DFT results

Si at the Σ7 (111) twist grain boundary in fcc Cu, 0.86 solute atoms per nm²; DFT-r2SCAN (remark: this method missed its lab check); minimum segregation energy over all sites, relative to the most stable bulk Cu site (negative if bound): -0.12 eV